Calculated properties

Si(OH)₃–OSi(OH)₃ + H2O (aqueous Si–O cleavage assisted by HF, SiO₂ cluster model), 1 M etchant, 3 more waters treated explicitly, associative channel by ωB97M-V/SMD//B3LYP-D4 (remark: this method missed its lab check) => Gibbs energy barrier at 25 °C (largest rise from the reactants or any minimum reached first) 90.3 kJ/mol, log10 of the Eyring rate per bond in s⁻¹ (25 °C, 1 mol/L of etchant) -3.0, log10 of the second-order Eyring rate constant per bond in L mol⁻¹ s⁻¹ (25 °C, dilute limit) -3.0
interstitial C at the coincidence interface of tetragonal MoSi2(110) with N-terminated TiN(111), one solute atom per 0.71 nm², matched at 4:9 surface cells, rotated by 0.1°, TiN strained by 0.9% and 0.6% by DFT-r2SCAN (remark: not checked against measurements; an idealized interface, with no sites tried inside the TiN; the fracture surfaces are metastable) => free-surface segregation energy from an interstitial site in bulk MoSi2 (negative if bound) (solute on the TiN fracture surface) -3.52 eV
the aqueous oxidation of the Ge-Si bond of Ge(OSiH3)(SiH3)2-SiH3 (a cluster model of SiGe under its native oxide) by H2O2, 3 further explicit waters, etchant at 1 mol/L, an alternative to the lowest path found, multistep oxidation by LC-ωPBE-D3(BJ)/SMD//B3LYP-D4 (remark: this method missed its lab check; ωB97M-V's barriers for Ge and SiGe are far above those from measured etch rates) => Gibbs energy barrier at 25 °C (largest rise from the reactants or any minimum reached first) 120.2 kJ/mol
orthorhombic Pca2_1 Hf₀.₅Zr₀.₅O₂ with Al and Ga on 6.25% and 6.25% of the cation sites and compensating V_O on 3.12% of the O sites, unstressed, disorder represented by a single Hf₁₄Zr₁₄Al₂Ga₂O₆₂ quasirandom cell by DFT-PBEsol (remark: not checked against measurements; the polar phase is strongly distorted) => mean optical permittivity 5.10
a free-standing (001) film of 2 cation layers cut from tetragonal (P42/nmc) Hf0.5Zr0.5O2, indexed on a 3.6 × 3.6 × 5.2 Å cell, Hf and Zr in alternate planes, with 2 × (O replaced by 2 F) on each face per 26 Å² cell by r2SCAN+rVV10 (remark: not checked against measurements; the film left that phase as it relaxed, and what it became depends on the search) => mean bond length of F bound to 2 cations (at the surface) 2.10 Å, mean Bader charge of F bound to 2 cations (at the surface) -0.74 e, mean bond length of O bound to 3 cations (at the surface) 2.09 Å, mean Bader charge of O bound to 3 cations (at the surface) -1.31 e
CH₂CH(a) → C₂H₂(a) + H(a) on the Ni(111) facet by RPBE//rev-vdW-DF2 (remark: not checked against measurements) => reaction energy (each species adsorbed separately) -0.53 eV
W vacancy in free-standing monolayer 2H-WSe₂ under 2% biaxial tensile strain by DFT-HSE06 (remark: the spin is unsure; such sites, shapes and spins missed their lab check) => net spin moment (charge +1) 1 μB, net spin moment (charge -1) 1 μB, net spin moment (charge -2) 2 μB
bare hexagonal La₂O₃(0001) surface, surface O atom (bonded to 6 La; 1.9 Å below the adsorbate-free surface's top heavy atom) beside the adsorbed product of the step Hf(NMe2)4 → Hf(NMe2)3* + NMe2*, adsorbate coverage of 0.83 per nm² by r2SCAN+rVV10 (remark: the product may have lower forms) => shortest bond length O-La 2.59 Å, longest bond length O-La 2.96 Å
SiGe (space group F-43m) doped with P to 1.5×10²¹ cm⁻³ (6.25% substitution of Si), ordered alloy, neutral dopants in a periodic supercell, undoped r2SCAN lattice parameters, without SOC by TASK on r2SCAN geometries (remark: not checked against measurements) => shift of the valence band edge on doping (aligned at the host's cores) -0.113 eV, spectral weight kept by the valence band edge 98 %, share of the valence band edge on P 2.8 %, shift of the conduction band edge on doping (aligned at the host's cores) -0.131 eV, spectral weight kept by the conduction band edge 96 %, share of the conduction band edge on P 7.7 %
low-cristobalite SiO₂ (101) facet terminated by single silanols at 4.9/nm², O atom (in C6H19GaHfN3O2; bonded to H and Ga; accepting an H bond from O) of the adsorbed product of the step Ga-O-H* + Hf(NMe2)4 → Ga-O-Hf(NMe2)3* + HNMe2 (earlier: GaMe3 binds at O-H and loses Me as CH4, then H2O replaces the grafted group's Me with OH, releasing CH4 (twice)), adsorbate coverage of 0.61 per nm² by HSE06 ΔSCF on r2SCAN+rVV10 geometries (remark: not checked against measurements; the product may have lower forms) => core-level O 1s binding-energy shift (relative to O bonded to 2 H in gaseous H2O) -1.98 eV
O1 Zn1, zinc-site molybdenum by DFT-r2SCAN => distance from the Mo atom to its nearest neighbour, O (charge +4) 1.76 Å, displacement of the Mo atom from the lattice site (charge +4) 0.03 Å, distance from the Mo atom to its nearest neighbour, O (charge +3) 1.81 Å, displacement of the Mo atom from the lattice site (charge +3) 0.29 Å, distance from the Mo atom to its nearest neighbour, O (charge +2) 1.93 Å, displacement of the Mo atom from the lattice site (charge +2) 0.17 Å
gaseous MgH(tBu), name: (tert-butyl)hydridomagnesium by PBE0-D3(BJ)//ωB97X-D3(BJ) (remark: not checked against measurements) => vertical ionization energy 7.72 eV, adiabatic ionization energy 7.06 eV, adiabatic electron affinity 0.37 eV, anion vertical detachment energy 0.82 eV